We ran r2SCAN ΔSCF on HSE06 geometries on an O atom (bonded to 3 Al at 1.75 to 1.84 Å; 1.7 Å from the defect's centre; 2.2 Å into the amorphous Al2O3 from the interface) at an O vacancy (charge +2; 1.7 Å into the amorphous Al2O3 from the interface) in a stack of Al2O3 on cation-terminated In0.5Ga0.5As(001) (remark: atoms' shifts narrowly missed their lab check; one small model of the interface; the alloy is an ordered stand-in) and found that its core-level O 1s binding-energy shift (relative to the same atom without the defect) is 2.88 eV.

We ran rev-vdW-DF2 on an ordered monolayer of the carboxylic acid C13H26O2 (R-COOH → RCOO* + ½ H2, R = dodecyl) on clean TiC(100) (molecules packed at 5.36 per nm², 1 to a cell) (remark: this kind of calculation missed its lab check) and found that its monolayer thickness (from the uncoated surface's top atom to the molecules', not counting H) is 16.6 Å.

We ran r2SCAN on Pca2₁ Hf0.5Zr0.5O2 with 3.12% Zn on cation sites, compensated by vacancies on 1.56% of O sites (on a (111) polar-phase template at +2% epitaxial strain, in its own energetically favored orientation, one Zr16Hf15ZnO63 quasirandom configuration) (remark: not checked against measurements) and found that its shortest edge of the pseudocubic cell is 5.093 Å, its middle edge of the pseudocubic cell is 5.118 Å and its longest edge of the pseudocubic cell is 5.317 Å.

When V_O near the interface of amorphous Al2O3 deposited on monolayer WSe2 (site with bonds to 4 Al in the amorphous Al2O3 layer, 5.8 Å from interface 1, EF at the top of the monolayer WSe2 valence band, with respect to O2 molecules) is calculated with HSE06+D3(BJ) (remark: one site in one model; not checked against measurements), the formation energy (charge +1) is 5.32 eV and the formation energy (charge 0) is 6.58 eV.

When an O vacancy holding one H (charge 0; as H on metal; the missing O was bonded to 3 Ga; nearest metals Ga at 1.7 Å, Ga at 1.9 Å, Ga at 2.2 Å, Ga at 3.0 Å and Zn at 3.4 Å) in amorphous InGaZnO4 quenched at 3 K/ps is calculated with LAK on r2SCAN geometries (remark: not checked against measurements; a learned potential made the glass; this form is never the stable one in HSE06), the standard deviation of the whole ESR pattern from In, Ga and H hyperfine splittings is 64.5 mT, the standard deviation of the whole ESR pattern from In, Ga and H hyperfine splittings (without the nucleus that adds most) is 29.2 mT and the participation ratio of the spin (as a share of a cell of about 170 atoms) is 0.058.

We ran LAK on r2SCAN geometries on an O atom (bonded to 2 In and 1 Ga; 3.03 Å from the defect) at an O vacancy holding one H (charge +1; as H on metal; the missing O was bonded to 3 In and 1 Ga; nearest metals Ga at 1.8 Å, In at 2.2 Å, In at 2.3 Å, In at 2.8 Å and Ga at 3.4 Å) in amorphous indium gallium oxide with an atomic In:Ga ratio of 3:1 (remark: such values missed their lab check; a learned potential made the glass) and found that its quadrupole coupling C_Q of ¹⁷O is 3.69 MHz.

When an O atom (bonded to 3 In and 1 Zn; 3.22 Å from the defect) at an O vacancy holding one H (charge -1; as H on metal; the missing O was bonded to 2 In, 1 Ga and 1 Zn; nearest metals In at 2.0 Å, In at 2.2 Å, Zn at 2.5 Å, Ga at 3.0 Å and Zn at 3.1 Å) in In-Ga-Zn oxide (amorphous, 2:1:3 metal atomic ratio) is calculated with HSE06 on r2SCAN geometries (remark: such values missed their lab check; a learned potential made the glass; metals trap two of the electrons, and in HSE06 such forms are almost never as stable as charge +1), the quadrupole coupling C_Q of ¹⁷O is 2.64 MHz.

When the reaction Cl(g) + H* → HCl(g) (abstraction by a radical) at a surface Si atom on H-terminated 4H-SiC(11-20) (cell cross-section 1.07 nm² parallel to the surface) is calculated with HSE06-D3(BJ)//r2SCAN+rVV10 with a ωB97M-V cluster correction (remark: not checked against measurements; other bonds change too), the reaction energy (from the separated reactants to the separated products) is -0.45 eV, the reaction energy (from the separated reactants to the adsorbed products, before desorption) is -0.75 eV and the desorption energy of the gaseous product is 0.30 eV.

When Ti on Ga's site near the interface of amorphous Al2O3 on β-Ga2O3(-201) (2.3 Å on the β-Ga2O3 side of interface 1) is calculated with HISS (remark: one site in one model; shallow levels aren't counted), the stable charge with the Fermi level at the VBM of β-Ga2O3 is 1 e and the stable charge with the Fermi level at the CBM of β-Ga2O3 is 0.00 e.

We ran B3LYP-D4/C-PCM with no outer waters on aqueous [WOCl2(OH)3]²⁻ (octahedral, doublet) and found that its highest harmonic wavenumber is 3835 cm-1.

We ran rev-vdW-DF2 on an ordered monolayer of the phosphonic acid C6H7O3P (R-PO(OH)2 → RPO3* + H2, R = phenyl) on bare Ir(111) substrate (molecules packed at 3.93 per nm², 2 to a cell) (remark: this kind of calculation missed its lab check; such changes were mostly too negative) and found that its change in work function on coating is -1.90 eV.

When gaseous BMe(NMe2)2 (name: bis(dimethylamino)(methyl)borane) is calculated with binary-encounter-Bethe (BEB) theory on G0W0 levels//ωB97X-D3(BJ) (remark: not checked against measurements), the electron-impact ionization rate coefficient (Maxwellian electrons, kT = 2 eV) is 6.8e-16 m³/s, the electron-impact ionization rate coefficient (Maxwellian electrons, kT = 3 eV) is 4.8e-15 m³/s, the electron-impact ionization rate coefficient (Maxwellian electrons, kT = 5 eV) is 3e-14 m³/s and the electron-impact ionization rate coefficient (Maxwellian electrons, kT = 10 eV) is 1.5e-13 m³/s.